Task: estimate the RPBE//r2SCAN+rVV10 result for the etch step (*O)SiF3 + CF4(g) → *OCF3 + SiF4(g) (CF4 breaking the last Si-O back bond; once the site has reacted with 1 HF) on α-quartz SiO2(0001) with 9.7 F per nm² (1.44 nm² cell) (remark: r2SCAN+rVV10 missed its lab check on barriers).
Answer: activation energy from the adsorbed state 5.42 eV, transition state energy E_TS referenced to the free reactants 5.54 eV, backward barrier from the surface-bound products 5.46 eV and max(E_later − E_earlier) over all pairs of states on the reaction pathway, desorption included 5.54 eV